Calculated properties

calcite-type BFeO3 (space group #167) / LAK (remark: doubtful: it includes the strain energy of another functional's geometry) / ΔHf -2.24 eV atom⁻¹
As4Ca3I4P2 (space group #156) / DFT (PBE) / ΔHf -0.28 eV atom⁻¹
beta-O8P2Pb3 / MACE-MPA-0 (machine-learned potential) / ΔHf -2.04 eV atom⁻¹; vs measured: O8P2Pb3 (C2/c): formation enthalpy = -620.3 kcal/mol (single crystal, 298 K)
O8Si3Ti (space group #160) / SevenNet-l3i5 (machine-learned potential) / ΔHf -2.82 eV atom⁻¹
AsMn3P2Ru3 (space group #174) / DFT (PBEsol) / ΔHf -0.41 eV atom⁻¹
Cd4SSe3 (space group #156) / DFT (LDA) (remark: doubtful: it includes the strain energy of another functional's geometry) / ΔHf -0.55 eV atom⁻¹
Li3S4Sb (space group #217) / AM05 / ΔHf -0.72 eV atom⁻¹
O5Ta2 (space group #139) / DFT (PBEsol) / ΔHf -2.75 eV atom⁻¹; vs measured: O5Ta2 (β): formation enthalpy = -489 kcal/mol (powder, 298.15 K, combustion bomb calorimetry)
SiSn (space group #24) / SCAN (remark: doubtful: it includes the strain energy of another functional's geometry) / ΔHf 0.16 eV atom⁻¹
LiNaS2 (space group #194) / PET-OMAD-S (machine-learned potential) / ΔHf -0.90 eV atom⁻¹
dolomite CaMgC2O6 (space group R-3) / DFT (PBEsol) / ΔHf -2.23 eV atom⁻¹; vs measured: formation enthalpy = -2326.3 kJ/mol, or -2.411 eV/atom (dolomite, 298 K)
CuSe (space group #194), started as NiAs type / rev-vdW-DF2 (remark: doubtful: it includes the strain energy of another functional's geometry) / ΔHf -0.08 eV atom⁻¹; vs measured: CuSe (α, P63/mmc): formation enthalpy = -39.5 kJ/mol (298.15 K, direct synthesis calorimetry)